First-principles data

r2SCAN+rVV10 gives Tl<sub>2</sub>PaCl<sub>6</sub> (space group P2<sub>1</sub>/c) a formation energy per atom of -1.84 eV atom⁻¹.

r2SCAN+U predicts that Cs2TlFeO4 (space group #82) has a formation energy per atom of -1.43 eV atom⁻¹.